Q: What does r2SCAN give for W at the Σ3 (111)[1-10] symmetric tilt grain boundary in bcc Mo (substituting for Mo, 5.82 solute atoms per nm²) (remark: the solute's site lies off the boundary plane)?
A: The minimum W-Mo internuclear distance is 2.73 Å, the Bader charge on the tungsten solute is -0.12 e and the grain boundary expansion relative to the clean boundary, measured along the boundary normal is 0.03 Å.